Computed values

When zinc-blende Si0.5Ge0.5 (biaxially strained by +1.2% in the (110) plane) is calculated with Tersoff (force field), the E_strained − E_unstrained is 3.562 meV atom⁻¹ and the mean biaxial stress (tension positive) is 2.193 GPa. When rhombohedral B2NP in No. 160 (biaxially strained by +4.5% in the (10-10) plane) is calculated with r2SCAN meta-GGA, the E_strained − E_unstrained is 57.17 meV atom⁻¹ and the mean biaxial stress (tension positive) is 21.45 GPa. We ran r2SCAN meta-GGA on chalcopyrite CuBSe2 in I-42d (+1% biaxial strain in the (001) plane) and found that its E_strained − E_unstrained is 1.420 meV atom⁻¹ and its mean biaxial stress (tension positive) is 1.330 GPa. We ran r2SCAN+D4 on tetragonal AgAlS4Si in No. 82 (biaxially strained by +0.5% in the (001) plane) and found that its E_strained − E_unstrained is 0.126 meV atom⁻¹ and its mean biaxial stress (tension positive) is 0.185 GPa. We ran DFT (PBEsol) on wolframite-type InVO4 in P2/c (+0.75% biaxial strain in the (100) plane) and found that its E_strained − E_unstrained is 0.913 meV atom⁻¹ and its mean biaxial stress (tension positive) is 1.775 GPa. We ran DFT-LDA on triclinic MoNb2O8 in No. 1 (biaxially strained by +0.8% in the (001) plane) and found that its E_strained − E_unstrained is 1.440 meV atom⁻¹ and its mean biaxial stress (tension positive) is 2.076 GPa. When tetragonal AgO4VZn in No. 82 (+1.6% biaxial (100) strain at constant perpendicular cell length) is calculated with r2SCAN meta-GGA, the E_strained − E_unstrained is 3.396 meV atom⁻¹ and the mean biaxial stress (tension positive) is 2.157 GPa. We ran PET-OMAD-S (machine-learned potential) on TaNbCo4Al6 in I4/mmm (-1% biaxial strain in the (100) plane) and found that its E_strained − E_unstrained is 2.454 meV atom⁻¹ and its mean biaxial stress (tension positive) is -3.111 GPa.